Calculated properties

* Al at the Σ5 (001) twist GB in fcc Ir, 0.74 nm² per solute atom: RPBE (remark: the same calculation in r2SCAN missed its lab check) segregation energy from a substitutional site in bulk Ir (negative if bound) (most stable site) -0.21 eV